First-principles data

| Formula | Space group | Theory | Compression modulus [GPa] |
|---|---|---|---|
| CdZn3Se2STe | Cm | GGA-PBEsol | 57 |
| HgIn₂SnI₄ | C2/m, monoclinic | MACE-MPA-0 (machine-learned potential) | 10 |
| SrCuSbF | P4/nmm, tetragonal | GGA-PBEsol | 60 |
| Zr₂SnS₂Se₄ | P3m1, trigonal | rVV10 | 36 |
| Zn₄Pt₂GaSi | P6̄m2, hexagonal | PET-OMAD-S (machine-learned potential) | 132 |
| SnHfSi₂O₈ | C2/m, monoclinic | PET-OMAD-S (machine-learned potential) | 244 |
| NbW₂Ir₃ | P4/mmm, tetragonal | GGA-PBEsol | 332 |
| ordered Ga₀.₅Al₀.₅P | R3m, rhombohedral | GGA-PBEsol | 78 |
| LiInF₄ | Cmmm, orthorhombic | PET-MAD-S 1.6 (machine-learned potential) | 67 |
| ordered V₂Se₀.₂₅S₀.₇₅ | I4mm, tetragonal | rVV10 | 81 |
| LaAlCl₆ | Fm3̄m, cubic | AM05 | 40 |
| ReNiB2 | Amm2 | HSEsol | 353 |
| PdNiBi | P6̄2m, hexagonal | HSE | 114 |
| Ga₂AlBN₄ | P4̄2m, tetragonal | r²SCAN | 234 |
| RbLi₂H₃ | Immm, orthorhombic | GGA-PBEsol | 25 |
| Sr₂HfS₄ | Pbam, orthorhombic | PET-OMat-S (machine-learned potential) | 52 |
| Rb₂SrCdAs₂ | P4̄m2, tetragonal | PET-MAD-S 1.6 (machine-learned potential) | 24 |
| NbIrAl₂ | P4/mmm, tetragonal | r²SCAN | 190 |
| LaAuCu4 | F-43m | PET-OMat-S (machine-learned potential) | 97 |
| Mg₄BeCdTe₆ | Cm, monoclinic | PET-OMat-S (machine-learned potential) | 37 |
| Al₃As₃Si₃Se₂S | P31m, trigonal | rev-vdW-DF2 | 34 |
| MgHg₂Zn₄O₇ | R3m, rhombohedral | MACE-MPA-0 (machine-learned potential) | 104 |
| Ti₃Nb₃C₄Si₂ | P3m1, trigonal | GGA-PBEsol | 217 |
| Hf₂Ti₃N₄ | P3̄m1, trigonal | SevenNet-0 (machine-learned potential) | 190 |
| HfMnCoGe | F4̄3m, cubic | PET-OMat-S (machine-learned potential) | 199 |
| Sc₆RuP₂ | P6̄2m, hexagonal | PET-OMat-S (machine-learned potential) | 87 |
| WRu₂Cu | Pmmm, orthorhombic | PET-MAD-S 1.6 (machine-learned potential) | 251 |
| Ti₃Zn₂In | Cmmm, orthorhombic | MACE-MPA-0 (machine-learned potential) | 110 |
| NaKInGaF6 | F-43m | PET-MAD-S 1.6 (machine-learned potential) | 50 |
| NbW₃ | Fm3̄m, cubic | PET-OMAD-S (machine-learned potential) | 258 |
| BAl₂N₃ | Cmc2₁, orthorhombic | r²SCAN | 255 |
| AgNiCu₂ | Pmm2, orthorhombic | GGA-PBEsol | 163 |